First-principles data

We ran mBEEF on a neutral yttrium-site vacancy (VY) in Al8AgY2 [P4/mmm] (33-atom cell, μ_i = μ_i(pure element)) (remark: doubtful: it includes the strain energy of another functional's geometry) and found that its formation energy is 2.19 eV.